Calculated properties

crystal; symmetry; case; method; remark; net spin moment [μB/atom]; expt.
AgCu2AlO4; I-42m, tetragonal; -; r²SCAN; -; 0.2; -
Mn2RuAl3; P4/mmm, tetragonal; -; r²SCAN; -; 1.0; -
Ni2Bi; Fd-3m, cubic; -; PBEsol; -; 0.2; -
Gd3YO; Pm-3m, cubic; under 0.5 GPa; r²SCAN; -; 4.9; -
cesium hexafluoroosmate(V); R-3m, rhombohedral; strained +2.4% in shear between [1-100] and [11-20]; PBEsol+SOC; -; 0.4; -
MnZn2CoSe4; P-42m, tetragonal; uniaxial [001] strain of -0.75%; PBEsol; doubtful: a reported test of magnetic order or of stability may not show what is said of it; 0.2; -
Ag3UO4; I4/mmm, tetragonal; -; PBEsol; -; 0.1; -
Cr3CoSn2; P4mm, tetragonal; -; PBEsol; -; 0.8; -
Ag2MnSbS4; I-42m; -; r²SCAN; -; 0.5; -
Ca3FeNb2O9; P-3m1; -; r²SCAN; -; 0.3; -
MoSnO2; C2/m, monoclinic; -; LDA; -; 0.0; -
Fe2Ga2S5; P-3m1, trigonal; uniaxial [11-20] strain of +2.4%; PBEsol+SOC; not the ground state; 0.8; -
Cu2CrAlO4; C2/m; -; HSEsol; -; 0.0; -
TiAgCu; I4mm, tetragonal; with the lattice vectors of ZrAgCu; BEEF-vdW; -; 0.2; -
HfNiZn2; F-43m; on the lattice of HfPdZn2; r²SCAN; -; 0.0; -
TiReSSe3; P3m1; -; PBEsol; -; 0.1; -
nickel oxide; R-3m, rhombohedral; uniaxially strained by -2.25% along [11-20], zero transverse strain; DD-PBE0; -; 0.0; -
SnGeMoSiO6; R3, rhombohedral; -; r²SCAN+rVV10; -; 0.2; -
nickel metasilicate; R-3, rhombohedral; uniaxially strained by -2.25% along [0001], zero transverse strain; TASK; -; 0.4; -
EuMg2Au; Cmcm, orthorhombic; -; HSEsol; -; 1.8; -
KNdTe2; R-3m, rhombohedral; -; HSE06; -; 0.8; -
VWO5; P4/n; -; r²SCAN+D3(BJ)-ATM; -; 0.1; -
HfZrTiMnAl3; P3m1, trigonal; -; mBEEF; doubtful; 0.3; -
cubic lanthanum ferrite; -; -; rVV10+U; -; 1.0; LaFeO3 (orthorhombic perovskite, Pnma): saturation moment per atom = 0.0088 μB (single crystal, in a saturating field, weak ferromagnetic moment of canted antiferromagnet, bulk)